crystal	space group	case	functional	remark	result
aluminium	Fm-3m	diffusion of interstitial F, at the highest saddle for diffusion in three dimensions, F next to 2 Al	DFT-r2SCAN	-	nearest F–Al separation 1.80 Å; shortest distance from F to any Al site of the undistorted host lattice 1.41 Å; jump length λ of the fluorine atom 1.99 Å
interstitial fluorine at the Σ3 (112)[1-10] symmetric tilt grain boundary in RuAl with the CsCl structure	-	2.29 solute atoms per nm²	DFT-r2SCAN	-	shortest F-Al contact 1.77 Å; net Bader charge of the F solute atom -0.99 e; change in grain boundary normal expansion with respect to the clean boundary 0.15 Å
F at the asymmetric 31° grain boundary (-5 -3 4)/(-3 2 1) in θ-CuAl2	-	lowest arrangement found, 3.63 solute atoms per nm²	DFT-r2SCAN	the solute changed the boundary's structure; may depend on the cell's size	shortest F-Al contact 1.76 Å; mean atomic volume of the F solutes from Voronoi tessellation 14.8 Å^3